Calculated properties

crystal  system  theory  remark  result
tetragonal polymorph of HfO₂ (P42/nmc) with 6.25% of its cation sites taken by La and 6.25% by Ta  0 GPa, Hf₂₈La₂Ta₂O₆₄ quasirandom supercell, single configuration  r2SCAN+rVV10  the tetragonal cell is distorted, and is tetragonal only on average  effective coordination number of La 7.5; mean bond length of La 2.412 Å; effective coordination number of Hf 6.5; mean bond length of Hf 2.131 Å; effective coordination number of Ta 5.7; mean bond length of Ta 2.002 Å
rutile TiO2 with 2 La for Ti and 1 O vacancy in 8 formula units  lowest arrangement found, (101) film clamped to the lattice of MoO2, space group P1  r2SCAN+rVV10  not checked against measurements; the rutile cell is probably only metastable; the rutile cell is partly reconstructed; for one orientation of the dopants  effective coordination number of La 6.4; largest displacement of La from its ideal site 0.67 Å; largest displacement of O from its ideal site 0.94 Å